Task: estimate the r²SCAN+rVV10 result for a vacuum-separated HfO2 (111) slab containing 10 cation planes and constructed from the non-centrosymmetric orthorhombic structure (space group Pca2_1) (polar axis along c, 4 H2O adsorbed on each surface and 1 H⁺ transferred from the positive to the negative surface per 45 Å² cell) (remark: not checked against measurements).
Answer: mean bond length in cation plane 1 from the P+ surface 2.137 Å, mean bond length in cation plane 2 from the P+ surface 2.130 Å, mean bond length in cation plane 3 from the P+ surface 2.131 Å, mean bond length in cation plane 4 from the P+ surface 2.131 Å, mean bond length in cation plane 5 from the P+ surface 2.131 Å and mean bond length in cation plane 6 from the P+ surface 2.131 Å

Q: What does r²SCAN+rVV10 give for a free-standing (110) film of 6 cation layers cut from rutile (P42/mnm) GeO2 (2×1 cell, bare) (remark: not checked against measurements)?
A: The average bond length in cation layer 1 from the surface (averaged over both surfaces) is 1.871 Å, the average bond length in cation layer 2 from the surface (averaged over both surfaces) is 1.886 Å and the average bond length in cation layer 3 from the surface (averaged over both surfaces) is 1.887 Å.

Q: What does r²SCAN+rVV10 give for an unsupported w-ZnO(0001) film (P6_3mc, 6 cation layers) ((2×2) cell, NH2⁻(ads) on the (+) face, H⁺(ads) on the (−) face, 4 of each per 36 Å²) (remark: not checked against measurements)?
A: The mean bond length in cation plane 1 from the P+ surface is 1.956 Å, the mean bond length in cation plane 2 from the P+ surface is 1.980 Å, the mean bond length in cation plane 3 from the P+ surface is 1.971 Å, the mean bond length in cation plane 4 from the P+ surface is 1.971 Å, the mean bond length in cation plane 5 from the P+ surface is 1.972 Å and the mean bond length in cation plane 6 from the P+ surface is 2.015 Å.

Task: estimate the r²SCAN+rVV10 result for a free-standing (011) film of 8 cation layers cut from monoclinic (P21/c) Hf0.5Zr0.5O2 (Hf and Zr in alternate planes, with 3 NH3 taken up on each face per 38 Å² cell) (remark: not checked against measurements; sensitive to the arrangement of H).
Answer: mean cation–anion bond length in cation layer 1 (numbered from the higher-vacuum-level side) 2.152 Å, mean cation–anion bond length in cation layer 2 (numbered from the higher-vacuum-level side) 2.142 Å, mean cation–anion bond length in cation layer 3 (numbered from the higher-vacuum-level side) 2.132 Å, mean cation–anion bond length in cation layer 4 (numbered from the higher-vacuum-level side) 2.133 Å, mean cation–anion bond length in cation layer 5 (numbered from the higher-vacuum-level side) 2.133 Å and mean cation–anion bond length in cation layer 6 (numbered from the higher-vacuum-level side) 2.131 Å

Q: What does r²SCAN+rVV10 give for a free-standing (011) film of 8 cation layers cut from polar orthorhombic (Pca21) ZrO2 (polar axis c, at -1.5% biaxial strain, bare) (remark: not checked against measurements; it may have no barrier to the lower form; only metastable)?
A: The mean bond length in cation plane 1 from the P+ surface is 2.041 Å, the mean bond length in cation plane 2 from the P+ surface is 2.121 Å, the mean bond length in cation plane 3 from the P+ surface is 2.128 Å, the mean bond length in cation plane 4 from the P+ surface is 2.131 Å, the mean bond length in cation plane 5 from the P+ surface is 2.123 Å and the mean bond length in cation plane 6 from the P+ surface is 2.128 Å.

Task: estimate the r²SCAN+rVV10 result for an unsupported w-GaN(0001) film (P6_3mc, 7 cation layers) ((2×2) cell, OH⁻(ads) on the (+) face, H⁺(ads) on the (−) face, 3 of each per 35 Å²) (remark: not checked against measurements).
Answer: mean bond length in cation plane 1 from the P+ surface 2.003 Å, mean bond length in cation plane 2 from the P+ surface 1.939 Å, mean bond length in cation plane 3 from the P+ surface 1.949 Å, mean bond length in cation plane 4 from the P+ surface 1.948 Å, mean bond length in cation plane 5 from the P+ surface 1.948 Å and mean bond length in cation plane 6 from the P+ surface 1.949 Å